Calculated properties

| Compound | Space group | Theory | Mean Y-site bond distance (CN = 8) [Å] |
|---|---|---|---|
| monoclinic yttrium niobate | - | DFT-PBEsol | 2.342 |
| LiY2OsO6 | P21/c | DFT-PBEsol | 2.410 |